According to r²SCAN, the (100) surface of SrZnAsF (P4/nmm) (ending in SrZnAsF over SrZnAsF) has a mean in-plane tensile surface stress of 0.1 N/m.
At the r2SCAN+U+rVV10 level, a (110)-oriented surface of C20H28CoNa2O26 (P-1, #2) (HO3-terminated, with CH5O beneath) shows a mean in-plane tensile surface stress of 0.0 N/m.
According to r²SCAN, the (10-17) surface of SrZrN2 (R-3m) (ending in half a plane of Sr over N) has a mean in-plane tensile surface stress of 1.0 N/m.
According to r²SCAN, the (0001) surface of Cu2NiMn3O8 (R-3m) (ending in half a plane of Ni over Cu) has a mean in-plane tensile surface stress of -1.0 N/m.
At the r2SCAN+rVV10 level, a (100)-oriented CH<sub>5</sub>B<sub>9</sub>Br<sub>5</sub>Cs surface (P4/nmm) (H termination above 2 Br and B) shows a mean in-plane tensile surface stress of 0.0 N/m.
At the r²SCAN level, a (101)-oriented MnSe<sub>3</sub>Y surface (Pnma) (Se termination above Y) shows a mean in-plane tensile surface stress of 0.9 N/m.
According to r2SCAN+rVV10, a (10-110)-oriented ErS<sub>2</sub>Tl surface (R-3m) (S termination above TlEr) (remark: 4f levels left out) has a mean in-plane tensile surface stress of 0.3 N/m.
According to r2SCAN+U+rVV10, a (100)-oriented C<sub>6</sub>H<sub>12</sub>N<sub>2</sub>NiO<sub>6</sub> surface (P2<sub>1</sub>) (H (out of CH<sub>2</sub>) termination above a half layer of H, OH (out of COH), C (out of COH), a half layer of H, CH (out of CH<sub>2</sub>), C, H and N) has a mean in-plane tensile surface stress of 0.1 N/m.